Q: What does RPBE give for Ta2NbCo8Al in #12?
A: The D(E) averaged from about 0.4 eV below to about 0.4 eV above EF is 0.731 states/eV per atom.

Q: What does DFT (PBE) give for an antimony substitutional on tungsten in a sheet of TaWSe4 (25% Sb)?
A: The D(E) averaged from about 0.4 eV below to about 0.4 eV above EF is 0.348 states/eV per atom.

Q: What does WC give for B2 FeCo (remark: doubtful)?
A: The D(E) averaged from about 0.4 eV below to about 0.4 eV above EF is 0.670 states/eV per atom and the spin polarization P close to the Fermi level is -54.82 %.

Q: What does PBE+D3(BJ) give for Ga2CO in Cm?
A: The D(E) averaged from about 0.4 eV below to about 0.4 eV above EF is 0.113 states/eV per atom.